DFT results

Formula	Method	Static εr	measured
rock-salt sodium fluoride	DFT-PBEsol	5.2	static permittivity 5.08 (298 K, at 5 kHz)